Relaxed structures from a DFT study of (2,4-dimethylpentadienyl)(ethylcyclopentadienyl)ruthenium adsorbed on bare Mo(110)

They can include metastable forms and reference structures, such as a clean host or a free molecule. Learned potentials proposed many of the starting structures, and made any amorphous part.

A slab (C14H20Mo64Ru), relaxed in r2SCAN+rVV10 with the first 32 atoms held:
99
Lattice="10.8912 0 0 -3.6304 10.2683 0 0 0 31" pbc="T T F"
Mo 0.908 1.284 5
Mo 3.63 1.284 5
Mo 6.353 1.284 5
Mo 9.076 1.284 5
Mo 0 3.851 5
Mo 2.723 3.851 5
Mo 5.446 3.851 5
Mo 8.168 3.851 5
Mo -0.908 6.418 5
Mo 1.815 6.418 5
Mo 4.538 6.418 5
Mo 7.261 6.418 5
Mo -1.815 8.985 5
Mo 0.908 8.985 5
Mo 3.63 8.985 5
Mo 6.353 8.985 5
Mo 0 0 7.223
Mo 2.723 0 7.223
Mo 5.446 0 7.223
Mo 8.168 0 7.223
Mo -0.908 2.567 7.223
Mo 1.815 2.567 7.223
Mo 4.538 2.567 7.223
Mo 7.261 2.567 7.223
Mo -1.815 5.134 7.223
Mo 0.908 5.134 7.223
Mo 3.63 5.134 7.223
Mo 6.353 5.134 7.223
Mo -2.723 7.701 7.223
Mo 0 7.701 7.223
Mo 2.723 7.701 7.223
Mo 5.446 7.701 7.223
Mo 0.91 1.297 9.448
Mo 5.426 3.841 9.423
Mo 8.153 3.837 9.422
Mo 4.531 6.407 9.441
Mo 0.917 8.997 9.428
Mo 6.354 8.984 9.449
Mo 3.635 1.282 9.461
Mo 6.359 1.281 9.453
Mo 9.085 1.285 9.459
Mo -0.023 3.863 9.471
Mo 2.691 3.863 9.459
Mo -0.896 6.405 9.479
Mo 1.802 6.422 9.469
Mo 7.266 6.422 9.457
Mo -1.802 8.983 9.464
Mo 3.635 8.98 9.466
Mo 4.529 2.566 11.546
Mo 2.746 0.007 11.575
Mo 5.435 0.004 11.601
Mo 8.115 0.023 11.593
Mo 7.26 2.543 11.574
Mo 9.963 2.538 11.584
Mo 1.791 2.577 11.562
Mo 6.402 5.123 11.603
Mo 3.653 5.182 11.6
Mo -2.663 7.705 11.624
Mo 2.698 7.767 11.557
Mo 7.26 10.229 11.604
Mo 9.03 5.099 11.693
Mo 0.902 5.164 11.692
Mo 5.456 7.722 11.685
Mo -0.012 7.767 11.668
C 7.058 8.498 13.319
C 5.269 5.869 13.397
H 1.64 4.85 13.607
H 5.961 8.44 13.593
H 7.257 9.574 13.616
H 4.399 5.247 13.733
Ru -1.162 6.39 13.732
C 6.594 5.305 13.814
H 5.046 6.889 13.762
H -1.002 2.987 14.121
C 0.815 5.407 14.13
H 5.719 3.353 14.21
H 1.672 7.495 14.233
C 7.862 7.627 14.261
C 7.609 6.218 14.428
H 7.462 3.428 14.474
C 6.528 3.992 14.575
C 0.966 6.767 14.609
H 0.543 2.725 14.889
C -0.405 3.263 15.009
C -0.122 4.733 14.995
H -2.014 9.246 15.293
H 7.802 5.9 15.453
C -2.696 8.422 15.517
H 6.358 4.167 15.649
C 0.116 6.932 15.711
C -0.562 5.703 15.932
H 7.268 8.855 15.915
H 9.579 1.7 16.185
C 9.765 2.773 16.256
H -2.257 7.804 16.297
H -0.02 7.847 16.264
H 8.799 3.267 16.379
H -1.287 5.524 16.712
H -0.533 2.959 17.154

A slab (C14H20Mo64Ru), relaxed in r2SCAN+rVV10 with the first 32 atoms held:
99
Lattice="10.8912 0 0 -3.6304 10.2683 0 0 0 31" pbc="T T F"
Mo 0.908 1.284 5
Mo 3.63 1.284 5
Mo 6.353 1.284 5
Mo 9.076 1.284 5
Mo 0 3.851 5
Mo 2.723 3.851 5
Mo 5.446 3.851 5
Mo 8.168 3.851 5
Mo -0.908 6.418 5
Mo 1.815 6.418 5
Mo 4.538 6.418 5
Mo 7.261 6.418 5
Mo -1.815 8.985 5
Mo 0.908 8.985 5
Mo 3.63 8.985 5
Mo 6.353 8.985 5
Mo 0 0 7.223
Mo 2.723 0 7.223
Mo 5.446 0 7.223
Mo 8.168 0 7.223
Mo -0.908 2.567 7.223
Mo 1.815 2.567 7.223
Mo 4.538 2.567 7.223
Mo 7.261 2.567 7.223
Mo -1.815 5.134 7.223
Mo 0.908 5.134 7.223
Mo 3.63 5.134 7.223
Mo 6.353 5.134 7.223
Mo -2.723 7.701 7.223
Mo 0 7.701 7.223
Mo 2.723 7.701 7.223
Mo 5.446 7.701 7.223
Mo 6.346 1.272 9.442
Mo 8.17 3.849 9.449
Mo 2.733 3.863 9.428
Mo -0.904 6.433 9.447
Mo 3.61 8.974 9.424
Mo 6.335 8.97 9.42
Mo 0.92 1.27 9.477
Mo 3.618 1.288 9.469
Mo 9.08 1.287 9.46
Mo 0.012 3.849 9.465
Mo 5.449 3.845 9.465
Mo 1.819 6.417 9.463
Mo 4.544 6.414 9.452
Mo 7.268 6.418 9.457
Mo -1.839 8.998 9.469
Mo 0.876 8.998 9.46
Mo 2.713 7.7 11.545
Mo 5.47 0.05 11.603
Mo -0.844 2.573 11.623
Mo 4.513 2.634 11.562
Mo 0.931 5.14 11.573
Mo 3.62 5.137 11.604
Mo 9.074 5.1 11.605
Mo 6.299 5.158 11.592
Mo -0.033 7.71 11.566
Mo 5.447 7.68 11.577
Mo 8.146 7.664 11.574
Mo 4.588 10.256 11.609
Mo 2.717 0.039 11.695
Mo 1.809 2.63 11.667
Mo 7.267 2.585 11.685
Mo 7.211 10.223 11.693
C 8.873 3.378 13.307
C 7.102 0.734 13.412
H 7.782 3.297 13.594
H 9.059 4.455 13.608
H -0.155 9.997 13.566
Ru 0.667 1.207 13.719
H 6.241 0.106 13.752
C 8.436 0.187 13.823
H 6.87 1.755 13.771
C 2.626 0.249 14.102
C 9.708 2.514 14.225
H 3.995 8.472 14.211
C 9.452 1.111 14.426
H 3.474 2.322 14.381
H 5.723 8.63 14.546
C 4.761 9.15 14.6
C 2.778 1.56 14.704
H -2.221 8.756 14.772
C -1.951 9.794 14.908
H -0.072 4.123 15.168
C -0.773 3.331 15.443
H 9.64 0.817 15.458
H 4.535 9.335 15.662
C 1.944 1.616 15.827
H 9.226 3.807 15.868
C 1.256 0.375 15.957
H -0.319 2.718 16.216
H 1.825 2.473 16.474
H 6.954 9.453 16.764
C -3.257 10.243 17.091
H -0.248 0.818 17.41
H -1.823 8.889 18
C -2.43 9.75 18.283
H 1.875 0.262 18.639
H -3.08 9.456 19.109

A slab (C14H20Mo64Ru), relaxed in rev-vdW-DF2 with the first 32 atoms held:
99
Lattice="10.9054 0 0 -3.6351 10.2817 0 0 0 31.0403" pbc="T T F"
Mo 0.909 1.286 5.006
Mo 3.635 1.286 5.006
Mo 6.361 1.286 5.006
Mo 9.088 1.286 5.006
Mo 0 3.856 5.006
Mo 2.727 3.856 5.006
Mo 5.453 3.856 5.006
Mo 8.179 3.856 5.006
Mo -0.909 6.426 5.006
Mo 1.817 6.426 5.006
Mo 4.544 6.426 5.006
Mo 7.27 6.426 5.006
Mo -1.817 8.997 5.006
Mo 0.909 8.997 5.006
Mo 3.635 8.997 5.006
Mo 6.361 8.997 5.006
Mo 0 0 7.232
Mo 2.727 0 7.232
Mo 5.453 0 7.232
Mo 8.179 0 7.232
Mo -0.909 2.57 7.232
Mo 1.817 2.57 7.232
Mo 4.544 2.57 7.232
Mo 7.27 2.57 7.232
Mo -1.817 5.141 7.232
Mo 0.909 5.141 7.232
Mo 3.635 5.141 7.232
Mo 6.361 5.141 7.232
Mo -2.727 7.711 7.232
Mo 0 7.711 7.232
Mo 2.727 7.711 7.232
Mo 5.453 7.711 7.232
Mo 5.433 3.848 9.436
Mo 8.162 3.842 9.434
Mo 0.919 9.01 9.438
Mo 0.911 1.297 9.458
Mo 3.64 1.285 9.471
Mo 6.366 1.282 9.463
Mo 9.098 1.286 9.469
Mo -0.023 3.868 9.482
Mo 2.693 3.869 9.472
Mo -0.897 6.412 9.491
Mo 1.805 6.43 9.481
Mo 4.539 6.417 9.451
Mo 7.274 6.43 9.469
Mo -1.806 8.994 9.475
Mo 3.64 8.992 9.475
Mo 6.362 8.994 9.459
Mo 2.749 0.008 11.591
Mo 5.44 0.005 11.617
Mo 8.125 0.022 11.604
Mo 7.269 2.546 11.587
Mo 9.974 2.544 11.598
Mo 1.795 2.579 11.575
Mo 4.537 2.568 11.562
Mo 6.41 5.13 11.625
Mo 3.658 5.19 11.614
Mo -2.666 7.707 11.64
Mo 2.699 7.777 11.573
Mo 7.267 10.243 11.615
Mo 9.045 5.099 11.699
Mo 0.898 5.172 11.709
Mo 5.46 7.731 11.697
Mo -0.011 7.776 11.677
C 7.064 8.512 13.332
C 5.266 5.881 13.419
H 1.658 4.865 13.617
H 5.958 8.46 13.608
H 7.266 9.6 13.623
H 4.387 5.255 13.749
C 6.588 5.318 13.848
Ru -1.176 6.394 13.754
H 5.035 6.91 13.782
H -0.997 2.963 14.097
C 0.81 5.412 14.138
H 5.701 3.361 14.246
H 1.657 7.514 14.273
C 7.864 7.646 14.286
H 7.455 3.431 14.517
C 7.607 6.233 14.461
C 6.517 4.003 14.614
C 0.95 6.771 14.64
H 0.575 2.712 14.843
C -0.387 3.235 14.99
C -0.126 4.714 14.996
H -2.027 9.281 15.32
H 7.791 5.921 15.498
C -2.716 8.451 15.543
H 6.343 4.185 15.696
C 0.094 6.911 15.748
C -0.579 5.67 15.948
H 7.252 8.891 15.936
H 9.666 1.616 16.148
C 9.823 2.7 16.239
H -2.282 7.835 16.338
H -0.047 7.821 16.325
H 8.837 3.166 16.387
H -1.309 5.472 16.73
H -0.479 2.885 17.14

A slab (C14H20Mo64Ru), relaxed in vdW-DF2 with the first 32 atoms held:
99
Lattice="11.1831 0 0 -3.7277 10.5435 0 0 0 31.8308" pbc="T T F"
Mo 0.932 1.318 5.134
Mo 3.727 1.318 5.134
Mo 6.523 1.318 5.134
Mo 9.319 1.318 5.134
Mo 0 3.954 5.134
Mo 2.796 3.954 5.134
Mo 5.592 3.954 5.134
Mo 8.387 3.954 5.134
Mo -0.932 6.59 5.134
Mo 1.864 6.59 5.134
Mo 4.66 6.59 5.134
Mo 7.456 6.59 5.134
Mo -1.864 9.226 5.134
Mo 0.932 9.226 5.134
Mo 3.727 9.226 5.134
Mo 6.523 9.226 5.134
Mo 0 0 7.417
Mo 2.796 0 7.417
Mo 5.592 0 7.417
Mo 8.387 0 7.417
Mo -0.932 2.636 7.417
Mo 1.864 2.636 7.417
Mo 4.66 2.636 7.417
Mo 7.456 2.636 7.417
Mo -1.864 5.272 7.417
Mo 0.932 5.272 7.417
Mo 3.727 5.272 7.417
Mo 6.523 5.272 7.417
Mo -2.796 7.907 7.417
Mo 0 7.907 7.417
Mo 2.796 7.907 7.417
Mo 5.592 7.907 7.417
Mo 0.933 1.309 9.713
Mo 3.73 1.315 9.709
Mo 6.521 1.317 9.705
Mo 9.325 1.32 9.709
Mo 2.789 3.946 9.689
Mo 5.585 3.948 9.7
Mo -0.013 3.957 9.712
Mo 8.356 3.959 9.704
Mo -0.93 6.589 9.723
Mo 1.845 6.609 9.695
Mo 4.663 6.581 9.707
Mo 7.449 6.608 9.734
Mo -1.841 9.221 9.721
Mo 0.948 9.238 9.669
Mo 3.757 9.207 9.727
Mo 6.531 9.213 9.708
Mo 3.643 5.232 11.828
Mo 2.828 0.027 11.899
Mo 5.598 0.031 11.874
Mo 8.423 0.039 11.868
Mo -0.92 2.628 11.9
Mo 1.823 2.624 11.879
Mo 4.691 2.638 11.924
Mo 7.508 2.607 11.877
Mo 0.958 5.233 11.936
Mo -2.751 7.921 11.931
Mo 0.051 7.956 11.95
Mo 2.844 7.974 11.912
Mo -3.706 10.497 11.887
Mo 9.32 5.254 11.993
Mo 6.517 5.235 12.062
Mo 5.583 7.847 12.128
C 4.827 4.474 13.813
Ru -0.726 6.548 13.807
H 3.896 4.998 14.092
C 4.079 7.738 14.134
H 4.714 3.432 14.162
C 6.085 5.074 14.316
C 6.32 6.497 14.438
H 3.496 6.858 14.38
C 5.509 7.689 14.449
H 3.603 8.64 14.512
H 6.926 3.127 14.825
H 7.327 6.699 14.787
H 5.634 9.814 14.942
H 8.013 4.476 15.148
H 7.166 8.952 15.123
C 6.972 4.164 15.172
C 6.084 8.866 15.246
H 0.415 3.486 15.513
H 1.821 5.858 15.477
H 1.1 8.466 15.497
C 0.827 6.243 15.648
C 0.453 7.623 15.683
H 9.902 3.52 15.956
C -0.318 5.441 15.977
C -0.937 7.683 15.989
H -1.526 8.582 16.083
C -0.303 3.947 16.198
H 6.627 4.178 16.217
C -1.406 6.343 16.183
H 5.87 8.723 16.314
H 8.779 6.067 16.482
C 0.068 3.575 17.657
H 0.082 2.489 17.784
H 1.056 3.962 17.917
H -0.654 3.994 18.362
